We ran r²SCAN+U on IrMnBaO6 [P312] and found that its conduction-band effective mass is 6.50 m_0.

When Mg(H2PO2)2·6H2O [P42/nmc] is calculated with r²SCAN+rVV10, the conduction-band effective mass is 1.40 m_0.

When C14H14Cl2CoN4 [P21] is calculated with r²SCAN+rVV10, the conduction-band effective mass is 22.00 m_0.

We ran r²SCAN+U on ScAlCr2O6 [R3] and found that its conduction-band effective mass is 2.50 m_0.

When CdSrK2Sb2 [Pmc21] is calculated with r²SCAN+rVV10, the conduction-band effective mass is 0.15 m_0.

We ran r2SCAN on In2Zn3O6 [P21/m] and found that its conduction-band effective mass is 0.21 m_0.

We ran r²SCAN+rVV10 on MnSbTe2I [C2/m] and found that its conduction-band effective mass is 0.45 m_0.

We ran r²SCAN+U+rVV10 on TlAgCrCl6 [C2] and found that its conduction-band effective mass is 11.00 m_0.

We ran r²SCAN+U on CaNiMnO9P2 [Pnma] and found that its conduction-band effective mass is 0.95 m_0.

When PaLa2K2Se6 [C2/m] is calculated with r²SCAN+rVV10, the conduction-band effective mass is 3.80 m_0.

We ran r²SCAN+rVV10 on ReP2H8Br6 [Fm-3m] and found that its conduction-band effective mass is 2.70 m_0.

We ran r2SCAN on Tl2Ge2O7 [Fd-3m] and found that its conduction-band effective mass is 0.14 m_0.

We ran r2SCAN on GeIrSe [P21] and found that its conduction-band effective mass is 1.70 m_0.

We ran r²SCAN+rVV10 on Rb2InP [Amm2] and found that its conduction-band effective mass is 0.89 m_0.

When WMnBiO6 [Cc] is calculated with r²SCAN+U, the conduction-band effective mass is 2.40 m_0.

When Li4MoBr6F [F-43m] is calculated with r²SCAN+U+rVV10, the conduction-band effective mass is 0.80 m_0.

When YbSr2AsCl3 [P4/mmm] is calculated with r²SCAN+rVV10, the conduction-band effective mass is 0.43 m_0.

We ran r²SCAN+rVV10 on BiAgCaBa [F-43m] and found that its conduction-band effective mass is 0.14 m_0.

When MnBiBr5 [C2/c] is calculated with r²SCAN+U+rVV10, the conduction-band effective mass is 0.35 m_0.

When Y2OSe2 [Ibam] is calculated with r2SCAN, the conduction-band effective mass is 0.41 m_0.

We ran r2SCAN on monoclinic lithium metavanadate [C2/c] and found that its conduction-band effective mass is 6.30 m_0.

When YTl4Cl7 [C2/m] is calculated with r²SCAN+rVV10, the conduction-band effective mass is 0.83 m_0.

We ran r²SCAN+rVV10 on IrThSb [F-43m] and found that its conduction-band effective mass is 0.08 m_0.

When Al2SbTe4 [P4/nnc] is calculated with r²SCAN+rVV10, the conduction-band effective mass is 1.00 m_0.